Computed values

DFT-HSE06 predicts that Cd₂NiC₁₀N₄O₈H₁₄Cl₄ (P1̄) has a net magnetic moment μ of 0.05 μB per atom.

In the lab, unstrained MnB (Pnma) shows a saturation moment per atom of 0.96 μB (0 K). PBEsol+SOC predicts that beta-manganese monoboride ((010) in-plane biaxial strain of +1.5%) has a net magnetic moment μ of 0.95 μB per atom.

DFT-PBEsol predicts that MnS₂ (manganese disulfide) (Fd3̄m) has a net magnetic moment μ of 0.93 μB per atom.

DFT-HSE06 predicts that Pt₃Ni (P4/mmm) has a net magnetic moment μ of 0.50 μB per atom.

DFT-PBEsol gives CaPdMn (Imma) (remark: not the ground state) a net magnetic moment μ of 1.22 μB per atom.

PBEsol+SOC gives alpha-nickel molybdate a net magnetic moment μ of 0.33 μB per atom.

DFT (LDA) predicts that C10H24Cu2N4O8 (P-1) (at 8 GPa) (remark: not the ground state) has a net magnetic moment μ of 0.00 μB per atom.

DFT (LDA) gives UFeAs₂ (P4/nmm) a net magnetic moment μ of 0.00 μB per atom.